With r2SCAN, we obtain for B replacing Si (BSi) in WSiC2 in R3m (1 out of 7) a lattice constant a of 3.082 Å, a lattice constant c of 16.56 Å, a mean distance from the doped site to its 4 nearest neighbours of 1.720 Å and a change in volume per atom of -2.260 %. With PBEsol, we obtain for Au replacing Ni (AuNi) (next to 3 Cd, 2 Ni and 6 Ti) in CdNiTi in P-62m (doped with 11.1% gold) a lattice constant a of 7.504 Å, a lattice constant c of 2.793 Å, a mean distance from the doped site to its 11 nearest neighbours of 2.803 Å and a change in volume per atom of 1.594 %.